Computed values

With r²SCAN on r²SCAN+rVV10 geometries, we obtain for a free-standing (111) film of 5 cation layers cut from non-polar orthorhombic (Pbcn) Hf0.5Zr0.5O2 (indexed on a 4.9 × 5.7 × 5.2 Å cell, Hf and Zr in alternate planes, bare) (remark: not checked against measurements; it may have no barrier to the lower form; only metastable) a specific surface energy (mean of both faces) of 1.4 J/m^2, an energy with respect to the bulk monoclinic (P21/c) phase of 530.5 meV per cation and a vacuum-level difference ΔE_vac between the two sides (absolute value) of 0.16 eV.
With r²SCAN-D4//ωB97X-D3(BJ), we obtain for the gas-phase reaction HfCpCl3 + C6H5OH → Hf(OC6H5)Cl3 + CpH (second reactant: a molecular model of a phenolic hydroxyl; surface modeled: an oxidised carbon mask, or a resist) (remark: not checked against measurements) an activation enthalpy at 298 K relative to the separated reactants on the singlet surface of 57.6 kJ mol⁻¹.
Calculations on rutile TiO2 with 1 Te for Ti in 8 formula units (stress-free, space group Cm, the ideal rutile cell's axes a ≤ b) with r²SCAN+rVV10 (remark: not checked against measurements; functionals disagree on whether it's polar; the cell is polar, so this may be a frozen ferroelectric's response; undoped rutile TiO2 comes out much too soft; includes local shifts around the defects) yield an ionic polarisation (point-charge model, formal valences) of 3.3 μC/cm².
Calculations on the reaction Zn* + 2 F* + HI(g) → Zn vacancy + ZnFI(g) + HF(g) at a top Zn atom (originally bonded to 4 F and 1 O) on fluorinated wurtzite ZnO (10-10) surface with an F coverage of 11.9 nm⁻² (surface unit cell of 1.34 nm²) with HSE06-D3(BJ)//r²SCAN+rVV10 (remark: r2SCAN+rVV10 missed its lab check on which materials etch; the surface is metastable, as it has a lower form) yield a total reaction energy per atom removed of 1.56 eV.
With RPBE, we obtain for Ru_6 on clean Ta-terminated θ-TaN(0001) (prior to any reaction with the substrate) (remark: the same calculation in r2SCAN+rVV10 missed its lab check) an energy of the heaped or upright form less the flat-lying form of 3.23 eV.
With r²SCAN on r²SCAN+rVV10 geometries, we obtain for Gd substituting for Hf at the 180° domain wall on (010) in ferroelectric orthorhombic (Pca2_1) Hf0.5Zr0.5O2 (sign change of the tetragonal order parameter at a locally Pbca wall, polar sheets in register, layer-by-layer cation order along c, charge -1 defect at (x, y, z) = (0, 0, 0) of the nonpolar parent cell, one every 53 Å² of wall, O crosses the metal plane during wall migration) (remark: not checked against measurements) an intrinsic domain-wall motion barrier (no defect) for the same wall area of 0.774 eV.
Calculations on cyclo-CH(CH3)CH2CH2CH2CH2 adsorbed on Rh(111) with rev-vdW-DF2 yield a shortest adsorbate-to-substrate H–Rh bond distance of 2.00 angstrom, a longest intra-adsorbate C-C bond length of 1.55 angstrom and a r(C–H) within the adsorbate of 1.14 angstrom.
With DLPNO-CCSD(T)/CBS//B3LYP-D4 plus ωB97M-V/SMD solvation, we obtain for aqueous-phase HF2⁻-induced scission of the silicon–nitrogen bond in SiH2(NH2)-NHSiH3 (a cluster representing hydrogen-rich nitride or polysilazane) (3 added explicit waters, c(etchant) = 1 mol/L, along the associative path) (remark: this method missed its lab check; the change with temperature is unreliable; probably overstates the barrier, as another protonated group would leave first; ωB97M-V's Si-N barriers are far below those from measured etch rates) a log10(k_Eyring/s⁻¹) per bond at 80 °C with 1 mol/L etchant of 5.0.
Calculations on an O atom (bonded to 1 In, 1 Ga and 1 Zn; 3.78 Å from the defect) at interstitial H (charge -1; as a hydroxyl; nearest metals Zn at 2.4 Å, Zn at 2.4 Å, Ga at 3.1 Å, In at 3.4 Å and Ga at 3.4 Å) in amorphous In-Ga-Zn oxide (In:Ga:Zn = 1:1:4) with LAK on r²SCAN geometries (remark: such values missed their lab check; a learned potential made the glass; metals trap two of the electrons, and in HSE06 such forms are almost never as stable as charge +1) yield a ¹⁷O C_Q of 4.74 MHz.
With DLPNO-CCSD(T)/CBS//B3LYP-D4 plus ωB97M-V/SMD solvation, we obtain for the Si–N bond-breaking reaction between HF and Si(NH2)(OH)2-NHSiH3 (silicon nitride in the cluster approximation) under aqueous conditions (3 added explicit waters, c(etchant) = 1 mol/L, along the associative path) (remark: this method missed its lab check; probably overstates the barrier, as another protonated group would leave first; ωB97M-V's Si-N barriers are far below those from measured etch rates) a Gibbs free energy barrier at 25 °C (largest rise from the reactants or any preceding minimum) of 68.0 kJ mol⁻¹ and a log10(k_Eyring/s⁻¹) per bond at 25 °C with 1 mol/L etchant of 0.9.
With LAK ΔSCF on r²SCAN geometries, we obtain for a Zn atom (neighbours O at 1.89, 1.90, 2.02 and 2.02 Å; nearest metal Ga at 2.88 Å; 2.48 Å from the defect) at interstitial H (charge +1; as a hydroxyl; nearest metals Zn at 2.5 Å, Zn at 2.5 Å, In at 2.7 Å, Zn at 2.7 Å and In at 3.0 Å) in non-crystalline In–Ga–Zn oxide with [In]:[Ga]:[Zn] = 2:1:3 (remark: not checked against measurements; a learned potential made the glass; without the cell's charged background, about 0.2 eV higher per unit of positive charge) a Zn 2p core-level shift (CLS) from the mean Zn binding energy in the pristine film of 0.30 eV.
Calculations on an O atom (bonded to 1 In, 1 Ga and 2 Zn; 3.64 Å from the defect) at an O vacancy holding two H (charge +2; as one H on metal and a hydroxyl; the missing O was bonded to 1 In, 1 Ga and 2 Zn; nearest metals Ga at 1.8 Å, Zn at 2.1 Å, In at 2.3 Å, Zn at 2.5 Å and Zn at 3.3 Å) in a-InGaZnO4 model prepared by cooling at 270 K/ps with r²SCAN (remark: not checked against measurements; a learned potential made the glass; without the cell's charged background, about 0.2 eV higher per unit of positive charge; with the core hole its sign may differ) yield an O 1s BE shift (initial state only) vs. mean O BE of the defect-free film of -0.22 eV and an initial-state oxygen 1s core-electron binding energy minus that of the same atom without the defect of -0.25 eV.
With ωB97X-D3(BJ), we obtain for gaseous ZnEt2(py) (name: diethyl(pyridine)zinc) a zero-point energy of 6.009 eV.
Calculations on the reaction Si-O + NH3 → Si-NH2 + H-O of one molecule with one Si-O bond in amorphous SiO2 network averaging 1/6 OH group per Si atom (model stoichiometry Si36O75H6) (scission of a representative 1.62 Å bond, with 4 O around the attacked silicon and 2 Si subtending 137° at the leaving oxygen) with r²SCAN+rVV10 (remark: this method missed its lab check on reaction energies; the glass is a bond-switching model) yield a ΔrE relative to the infinitely separated molecule and glass, negative if exoergic of 0.68 eV.
Calculations on the reaction Ti(N(CH3)2)Cl2* → Ti(N(CH3)2)Cl* + Cl* on TiN(100) with non-spin-polarized r²SCAN+rVV10//rev-vdW-DF2 (remark: the same calculation in rev-vdW-DF2 missed its lab check; these minima needn't be the lowest) yield a forward Eb with the local minimum just ahead of the TS on the path as initial state of 0.858 eV and a barrier of the reverse reaction from the nearest minimum on the product side of the transition state of 0.287 eV.
Calculations on Mg on Mo's site in Mo in Im-3m with PBEsol + defect scattering theory yield a Δρ0/c in the dilute limit of 3.92 μΩ cm per at.%.